DFT results

When Au on Si's site next to interstitial O in diamond cubic Si (Fd-3m) (charge +1, Cs symmetry, local vibrational mode: the 2nd highest of 2, mostly of atoms other than the defect's O) is calculated with PBEsol at r2SCAN's lattice, the harmonic frequency calculated in the 64-atom host supercell with one k-point is 576 cm-1.